First-principles data

a (111)-stacked superlattice of perovskite-structured SrTiO3 and CaTiO3 (3/1 cation-layer stacking, stress-free) was studied in r²SCAN+rVV10 (remark: not checked against measurements), where its E_form from 0.75 perovskite-type SrTiO3 and 0.25 perovskite-type CaTiO3 equals 53.5 meV per formula unit. Within LDA, perovskite-phase SrTiO3 with Ca occupying 2 of the Sr sites in 8 formula units (a single unstressed quasi-random cell) (remark: not checked against measurements; the perovskite cell's tilts and polarity may come from its cation order) is found to have an E_form from 0.75 perovskite-type SrTiO3 and 0.25 perovskite-type CaTiO3 of 55.1 meV per formula unit.